Crystal; System; Functional; Remark; Transition-state energy (relative to the separated reactants) [eV]; Activation barrier (from the adsorbed state) [eV]; Shift of the transition-state energy by the inhibitor (inhibited less uninhibited surface, each at its best site) [eV]; Reaction energy (from the separated reactants to the adsorbed products) [eV]; Reaction energy (from the separated reactants to the separated products) [eV]
amorphous HfO2 with 6.7 OH/nm²; "reaction O-H* + Hf(MeCp)2Me2 → O-Hf(MeCp)Me2* + MeCpH (Hf(MeCp)2Me2 = dimethylbis(methylcyclopentadienyl)hafnium) at a full inhibitor layer of (dimethylamino)trimethylsilane (bound by SiMe3(NMe2) + H* → SiC3H9* + C2H7N; 2.5 per nm²), less one molecule per cell,, supercell area of 1.19 nm²"; ωB97M-V//r²SCAN+rVV10; "not checked against measurements; one patch of a glass that a learned potential made"; 1.70; 2.95; 1.61; -0.74; -0.09